First-principles data

According to r²SCAN + one-dimensional multiphonon theory with HSE06 coupling, the vacancy–H complex (V_N–H_i) in β-Si3N4 (N site type: 3 × Si at mean 1.73 Å, spin polarization 1 μB at q = +1 and 0 μB at q = 0, metastable minimum used for q = 0) (remark: one charge is never the lowest (negative U); a lower electronic state was found; from an extrapolated curve; other routes probably dominate; such values missed their lab check badly, and real capture can be far faster) has a σn(T = 300 K) for direct multiphonon capture of an electron at a defect of charge +1 of 1.3e-23 cm². At the PBEsol level, Sr4Ti3O10:La,Na (RP structure, 2 La_Sr and 2 Na_Sr per 2 f.u.) (lowest arrangement found, stress-free, space group Pc, the ideal Ruddlesden-Popper cell's axes a ≤ b, single domain at 0 K and fixed strain) (remark: the same calculation in r2SCAN+rVV10 missed its lab check; the Ruddlesden-Popper cell can't hold tilts that may lower it; the cell is polar, so this may be a frozen ferroelectric's response; its symmetry isn't settled) shows an εr along b between E = −1 and +1 MV/cm of 106, an induced polarisation along the b axis at 1 MV/cm, in the stiffer sense of 8.70 μC cm⁻², an energy storage density at 1 MV/cm along b, in the stiffer direction of 3.96 J/cm³, an induced polarisation along the b axis at 1 MV/cm (softer polarity) of 9.95 μC cm⁻² and an energy storage density at 1 MV/cm along b, in the softer direction of 4.54 J/cm³. At the r²SCAN+rVV10 level, OH/H-terminated Ge(100)-(2×1), one OH and one H per dimer with the OH all on one side of the row, with 0.8 OH per nm² replaced by Cl (1.28 nm² supercell) (remark: this method missed its lab check on level shifts) shows a change in vacuum level on surface modification, aligned to the potential in the slab interior of 0.29 eV. According to RPBE, V_O near the a-SiO2/β-Ga2O3(-201) interface (5.1 Å into the amorphous SiO2 from interface 1, total charge 0, reaction: Si-Si + a free H atom → Si• + H-Si, or a bridge of H) (remark: one path at one site in one model; not checked against measurements) has an ETS − E(neutral site) − E(free H atom) of 0.34 eV and a final-state total energy relative to the neutral site and atomic H in vacuum of -0.85 eV. At the r2SCAN level, N at a vacancy trap on the Al sublattice of hexagonal AlTi2C (P63/mmc, #194) (N with 2 Al and 2 Ti neighbors) (remark: not checked against measurements) shows an Eb of interstitial N to the vacancy (no ZPE, Eb > 0 for attraction) of 0.14 eV and an interstitial N–vacancy binding energy including zero-point energy (positive = attractive) of 0.16 eV. At the RPBE on r²SCAN geometries level, Mn on Mo's site in MoC (P-6m2) (remark: not checked against measurements) shows a solution energy of Mn relative to bulk Mn and bulk Mo of 0.98 eV. According to DD-PBE0 on HSE06 geometries, substitutional Mg on the B site (Mg_B) in cubic BN (charge 0, spin 1/2, about C3v symmetry, nucleus: Mg with 4 N at 1.82 to 1.87 Å, part of the defect, 1.87 Å from the atom with the most spin) (remark: the isotropic part lacks core polarization) has a ²⁵Mg Fermi contact term a_iso of 9.41 MHz and an anisotropic ²⁵Mg hyperfine coupling constant b (A∥ = a + 2b) of -3.54 MHz. According to PBEsol on rescaled r²SCAN geometries, O trapped at a vacancy of P in MoP (P-6m2) (O next to 3 Mo) (remark: not checked against measurements) has an Eb of interstitial O to the vacancy (no ZPE, Eb > 0 for attraction) of 2.69 eV and a zero-point-corrected vacancy binding energy E_bind of interstitial O (ZPE from r2SCAN, positive when binding is favorable) of 2.71 eV. At the B3LYP-D4/C-PCM level, the aqueous oxidation of the Si-Ge bond of SiH3-GeH3 (a cluster model of SiGe) by peracetic acid with HF (3 further explicit waters, etchant at 1 mol/L, its parts already together, one-step oxidation) (remark: this method missed its lab check; ωB97M-V's barriers for Ge and SiGe are far above those from measured etch rates) shows a Gibbs energy change at 25 °C on going from the structure at the foot of the ωB97M-V barrier to the one at its top of 105.7 kJ/mol. At the r²SCAN on r²SCAN+rVV10 geometries level, a surface O atom (bonded to 2 Hf, and to Mo of the adsorbate; 0.3 Å below the adsorbate-free surface's top heavy atom) beside intact adsorbed MoF6 on bare monoclinic HfO2(001) (coverage 0.95 per nm²) (remark: the surface is metastable, as it has a lower form; partly dissociated, with a bond stretched by over 18%; at best metastable, as a reacted form is lower; a bond of the surface opens) shows a Bader effective charge of oxygen in the ground state of -1.00 e. At the ωB97M-V/SMD//B3LYP-D4 level, the second intermediate in the aqueous cleavage of the Si-C bond of Si(OH)3-CH2Si(OH)3 (a cluster model of SiC or SiCO) by acid hydrolysis with H3O⁺ (3 further explicit waters, etchant at 1 mol/L, dissociative path; at this point: with the bond broken and nothing in its place) shows a q_IAO(central Si) of 1.94 e and an IAO partial charge of the leaving carbon atom of -0.94 e. At the r2SCAN level, interstitial I in OsAl (Pm-3m) (most stable site, I takes a site of Al and pushes that atom out, I next to 8 Os and 7 Al, host Al displaced off the lattice sites) shows a d_min(I-Os) of 2.56 Å, a d_min(I-Al) of 3.05 Å and an off-centre distance of iodine from the closest ideal aluminum site (vacated) of 0.06 Å. At the HSE06-D3(BJ)//r²SCAN+rVV10 level, the ligand transfer F* + SiBr4 → Br* + SiFBr3, which hands Br to a top Sc atom (originally bonded to 5 F) on ScF3(100) at its fivefold site (1.62 nm² supercell) (remark: not checked against measurements) shows an energy of the most stable bound configuration located relative to reactants at infinite separation of -1.33 eV and a reaction energy from the most stable bound state found to the separated products of 0.85 eV. At the LAK on r²SCAN geometries level, an O atom (of a hydroxyl; neighbours In at 2.23 Å (which has 4 O), In at 2.28 Å (6 O), In at 2.40 Å (6 O); H at 0.978 Å; 0.98 Å from the defect) at an O vacancy holding two H (charge +2; as one H on metal and a hydroxyl; the missing O was bonded to 2 In and 1 Ga; nearest metals Ga at 1.8 Å, In at 2.1 Å, In at 2.5 Å, Ga at 2.9 Å and Zn at 3.1 Å) in amorphous multicomponent oxide with In, Ga and Zn cations in a mole ratio of 2:3:1 (remark: such values missed their lab check; a learned potential made the glass) shows a ¹⁷O C_Q of -5.19 MHz and an asymmetry parameter of the nuclear quadrupole interaction of 0.37. According to r²SCAN+rVV10, the removal of one surface atom as NH3(g) on GaN(10-10) with a 1:1 F:Ga and 1:1 H:N top-layer termination, after HF adsorption of 8.1 nm⁻² (0.99 nm² supercell) (remark: not checked against measurements; a rebuilt layer, which a real surface needn't reach; an upper bound) has a lowest removal energy found among the sites, with any ligands supplied by the surface of 1.95 eV. At the HISS level, N-decorated O vacancy near the interface of amorphous HfO2 on amorphous SiO2 (depth in a-HfO2 = 1.2 Å, relative to interface 1) (remark: one site in one model; includes a wider rearrangement of the stack; not checked against measurements) shows a dissociation energy for release of a free N atom, defect charge q = +1 in both initial and final states of 4.06 eV. According to r²SCAN+rVV10, substitutional Ce on the In site (Ce_In) in InP has a nearest-neighbor Ce-P distance (charge state +1) of 2.68 Å, a displacement of Ce from the lattice site in charge state +1 of 0.67 Å, a nearest-neighbor Ce-P distance (charge state 0) of 2.72 Å and a displacement of Ce from the lattice site in charge state 0 of 0.39 Å. According to ωB97M-V/SMD//B3LYP-D4 with no outer waters, the aqueous equilibrium [Te(C3H2O4)(OH)5]⁻ + C3H4O4 ⇌ [TeO(C3H3O4)2(OH)3]⁻ + H2O (ligand, in any protonation state: malonate) (remark: not checked against measurements, and ωB97M-V/SMD's mean absolute error on binding constants is 9.3 log units) has a base-10 logarithm of the equilibrium constant at 25 °C of -5.2 and a ΔrG° at 25 °C of 29.7 kJ/mol. According to binary-encounter-Bethe (BEB) theory on G0W0 levels//ωB97X-D3(BJ), gaseous Pt(OH)(acac) (name: (acetylacetonato)(hydroxo)platinum) (remark: not checked against measurements) has a total electron impact ionisation cross-section at 10 eV of 0.562 Å², a total electron impact ionisation cross-section at 12 eV of 1.85 Å², a total electron impact ionisation cross-section at 15 eV of 4.30 Å², a total electron impact ionisation cross-section at 20 eV of 9.48 Å², a total electron impact ionisation cross-section at 30 eV of 17.0 Å² and a total electron impact ionisation cross-section at 50 eV of 23.5 Å². At the PBEsol ΔSCF on r²SCAN+rVV10 geometries level, a W atom (in F5W; bonded to 5 F, and to O of the surface) of the adsorbed product of the step O-H* + WF6 → O-WF5* + HF on GaAs(110), with one OH on each top Ga and one H on each top As (coverage 0.74 per nm²) (remark: not checked against measurements; the surface is metastable, as it has a lower form; the product may have lower forms; less sure, as electrons probably drifted into a level that the hole pulls down; less sure for a transition metal in a compound) shows a W 4f7/2 core-level shift with respect to W bound to 6 F atoms in gaseous WF6 of -4.64 eV. At the r2SCAN level, a Ga atom (bonded to 4 O; 3.07 Å from the defect) at interstitial H (charge -1; as a hydroxyl; nearest metals Ga at 2.5 Å, Ga at 2.7 Å, Ga at 3.1 Å, Ga at 3.3 Å and Ga at 3.3 Å) in amorphous gallium zinc oxide with an atomic Ga:Zn ratio of 2:1 (remark: such values missed their lab check; a learned potential made the glass; metals trap two of the electrons; includes a lasting rearrangement of the glass) shows a ⁷¹Ga C_Q of 15.4 MHz and an asymmetry parameter of the nuclear quadrupole interaction of 0.56. At the RPBE//rev-vdW-DF2 level, SiH2I2* dissociation to SiHI2* + H* on the (111) face of Si-terminated CoSi2 carrying 1.8 PF3 per nm² (supercell area of 1.12 nm²) (remark: not checked against measurements) shows a ΔE_rxn (species adsorbed separately) of -0.75 eV. At the ωB97M-V//ωB97X-D3(BJ) level, the reactant adduct of the vapor-phase abstraction step HfI4 + GeH3 → HfI3 + GeH3I (spin multiplicity 2) (remark: not checked against measurements; strong spin-orbit coupling is left out) shows an enthalpy change from the free reactants at 298 K of -26.8 kJ/mol. At the HSE06 level, substitutional Au on the Si site (Au_Si) in 3C-SiC (3C polytype, charge -2, spin 1/2, about Cs symmetry, nucleus: Si with 4 C at 1.81 to 1.90 Å, 4.99 Å from the atom with the most spin) (remark: the isotropic part lacks core polarization) shows an A_iso(²⁹Si) of -11.4 MHz and an axial spin-dipolar term b of the ²⁹Si A-tensor (A∥ = a_iso + 2b) of -0.83 MHz. According to RPBE-D3(0) on r²SCAN+rVV10 geometries, a lone N atom on free-standing graphene with a 90°-rotated C-C bond (Stone-Wales defect) (remark: r2SCAN+rVV10 missed the one such barrier measured; bonds of the sheet break open; partly strain, at r2SCAN+rVV10's lattice constant) has an E(TS) − E(sheet) − E(free atom) for passage through the sheet of -1.29 eV, a transition-state energy for passing through the sheet, relative to ½ N2 of 3.74 eV and a TS energy for passing through the layer relative to the pristine-layer adatom of -0.63 eV. At the r²SCAN+rVV10 level, orthorhombic antipolar Hf0.5Zr0.5O2 (space group No. 61, Pbca) containing yttrium on 12.5% of its cation sites and charge-balancing oxygen vacancies on 3.12% of its O sites (+2% biaxial strain relative to the polar phase's (111) plane, lowest-energy orientation for this phase, one Hf14Zr14Y4O62 SQS cell) shows a V per cation of 34.75 Å3 and an average in-plane stress (positive = tensile, negative = compressive) of 5.4 GPa. At the RPBE on rescaled r²SCAN geometries level, Cl hopping between interstitial positions in cubic TiRu (Pm-3m, #221) (remark: not checked against measurements) shows an activation barrier for 3D migration neglecting zero-point vibrational energy of 1.13 eV and an energy barrier to diffusion in 3D with zero-point vibrational energy from r2SCAN of 1.12 eV. According to r2SCAN, the V_O+H complex in a-InMgO with In:Mg = 5:1 (q = -1, H bound to 3 In at 1.92/2.22/2.23 Å, closest H···O contact 2.48 Å) (remark: a learned potential made the glass; this method's wavenumbers just missed their lab check) has a highest harmonic wavenumber of H of 1303 1/cm and a Bader charge of H of -0.51 e. According to PBE0-D3(BJ)/SMD//B3LYP-D4, the aqueous cleavage of the Ti-O bond of Ti(OH)F2-OTi(OH)3 (a cluster model of TiO2) by HF with H3O⁺ (3 further explicit waters, etchant at 1 mol/L, its parts already together, a path on which the metal first binds the new group) (remark: this method missed its lab check; includes the metal's uptake of water; the metal may hold too few waters; forms with a further bridge, which can be much lower, were left out) has a relative Gibbs energy of the pre-reactive complex (25 °C, separated reactants as zero) of -23.1 kJ/mol, a Gibbs free energy difference ΔG at 25 °C of transition state 1 (Ti-F formation accompanied by H transfer) with respect to the sum of the isolated reactants of -4.6 kJ/mol, a relative free energy ΔG of IM1 at 25 °C (bond still intact, new ligand other than water at the metal centre, separated reactants taken as zero) of -59.6 kJ/mol, a Gibbs free energy of TS2 (2 H transfers) relative to the separated reactants at 25 °C of -24.8 kJ/mol, a ΔG(IM2) relative to isolated reactants (bond unbroken, new metal-bound group other than H₂O, T = 25 °C) of -37.9 kJ/mol and a Gibbs free energy of TS3 (Ti-O bond cleavage) relative to the separated reactants at 25 °C of -6.0 kJ/mol. According to r²SCAN+rVV10, the reaction SiHCl* → SiCl* + H* (decomposition of an adsorbed fragment; the group's H moves to a surface Ge atom that is two bonds from its site) bridging the two atoms of one dimer (Ge and Ge) on Ge/Si(001)-2×1 with its top layer made of Ge and nothing else adsorbed (cell area 2.36 nm²) has an out-of-plane dipole moment change per cell from the starting surface to the transition state (outward positive) of -0.11 e Å, a net Hirshfeld charge on the reacting Ge centre at the saddle point of 0.06 e, a net Hirshfeld charge on the reacting Si centre at the saddle point of 0.16 e, a net Hirshfeld charge on the reacting H centre at the saddle point of -0.07 e and a product-state change in the outward cell dipole, referenced to the surface before the step of -0.12 e Å. According to B3LYP-D4/C-PCM, the second intermediate species formed as H3PO4 splits the silicon–oxygen bond of Si(OH)3-OSi(OH)3 (a cluster mimicking SiO2) in aqueous solution (2 further explicit waters, etchant at 1 mol/L, associative path; at this point: adduct) has a Si–O distance to the leaving group of 1.956 Å. According to rev-vdW-DF2, the band of the umbrella of SiH3 bonded to O (one mode per cell) at the reacting site after the step O-H* + SiH3(NiPr2) → O-SiH3* + HNiPr2 on amorphous SiO2 with 4.1 OH per nm² (1.5 nm² cell) (remark: not checked against measurements; one small patch, and a learned potential made the glass; the product may have lower forms) has a surface-normal component of the infrared intensity per cell of 2.1 km/mol.